Calculated properties

formula; case; functional; remark; indium-115 quadrupolar coupling C_Q [MHz]
amorphous In-Ga oxide (In:Ga = 1:2); In atom (bonded to 6 O at 2.14 to 2.36 Å), defect-free, quenched sample 4; HSE06 on r2SCAN geometries; "such values missed their lab check, which had only other elements; a learned potential made the glass; the sign means little, as η is near 1"; 102
amorphous multicomponent oxide with In, Ga and Zn cations in a mole ratio of 4:1:1; "In atom (bonded to 5 O; 3.03 Å from the defect) at interstitial H (charge +1; as a hydroxyl; nearest metals In at 2.6 Å, In at 2.7 Å, In at 2.7 Å, In at 3.0 Å and In at 3.1 Å)"; LAK on r2SCAN geometries; "such values missed their lab check, which had only other elements; a learned potential made the glass"; 225